DFT results

We ran DFT (PBEsol) on a neutral In vacancy (next to 3 As and 1 P) in In3PAs2 (P3m1) (24-atom cell, from the pure elements) (remark: doubtful) and found that its ΔE_f is 3.23 eV.
When Vac_Rb[0] in Sn2RbKO3 (R-3m) (28-atom simulation cell, with respect to the elemental phases) is calculated with PET-OMat-S (machine-learned potential), the ΔE_f is 2.04 eV.
We ran r2SCAN+SOC on a neutral H interstitial in Ti3WCN (Imm2) (30-atom cell, from the pure elements) (remark: doubtful: it includes the strain energy of another functional's geometry) and found that its ΔE_f is -0.47 eV.
We ran r2SCAN meta-GGA on Vac_Pt[0] (next to 2 S and 4 Se) in Pt3SnSSe7 (Pm) (24-atom simulation cell, with respect to the elemental phases) (remark: doubtful: it includes the strain energy of another functional's geometry) and found that its ΔE_f is 3.30 eV.
When Vac_Ga[0] in GaIn2As3 (I-4m2) (30-atom simulation cell, with respect to the elemental phases) is calculated with DFT (PBEsol), the ΔE_f is 3.22 eV.
We ran DFT (PBE) on Cu_i[0] in ordered In0.75Ga0.25P (P-4m2) (biaxial ε_∥ = +1.6%, (001) plane in the ordered lattice's basis, cell size 32 atoms, μ_i at pure-element values) and found that its ΔE_f is 1.41 eV.
We ran DFT (PBE) on Vac_P[0] in wurtzite GaP (P6_3mc) (36-atom host supercell, Ga-rich regime) (remark: doubtful: it includes the strain energy of another functional's geometry) and found that its ΔE_f is 2.19 eV.
When a neutral Ta vacancy (8-fold site) in Ta2Se (P4/nmm) (24-atom cell, Ta-rich) is calculated with PET-OMat-S (machine-learned potential) (remark: doubtful: it includes the strain energy of another functional's geometry), the ΔE_f is 0.99 eV.
We ran DFT (PBE) on Vac_Ti[0] in TiBaO3 (Pm) (30-atom simulation cell, with respect to the elemental phases) and found that its ΔE_f is 13.81 eV.
We ran DFT (PBEsol) on Vac_O[0] (next to 2 Fe and 2 Sc) in ScFeO3 (R32) (40-atom simulation cell, with respect to the elemental phases) and found that its ΔE_f is 4.39 eV.
When Vac_Li[0] (13-fold site) in Li15Si4 (I-43d) (38-atom host supercell, Li-rich regime) is calculated with PET-OMAD-S (machine-learned potential), the ΔE_f is 1.16 eV.
We ran DFT-LDA on Va_W[0] (site 3 of 4) in W4VGe3Si7 (Cm) (30-atom simulation cell, with respect to the elemental phases) (remark: doubtful: it includes the strain energy of another functional's geometry) and found that its ΔE_f is 3.25 eV.
We ran r2SCAN meta-GGA on a neutral P vacancy in In2PAs (P-4m2) (32-atom cell, from the pure elements) and found that its ΔE_f is 3.04 eV.
When In_Zn[0] in ZnScInO4 (R3m) (49-atom simulation cell, with respect to the elemental phases) is calculated with rev-vdW-DF2 (remark: doubtful: it includes the strain energy of another functional's geometry), the ΔE_f is 0.89 eV.
We ran DFT-LDA on As_i[0] in GaIn2PAs2 (P3m1) (24-atom simulation cell, with respect to the elemental phases) (remark: doubtful: it includes the strain energy of another functional's geometry) and found that its ΔE_f is 1.61 eV.
When Cu_i[0] in rock-salt PbTe (32-atom host supercell, Te-rich regime) is calculated with DFT (PBEsol), the ΔE_f is 0.82 eV.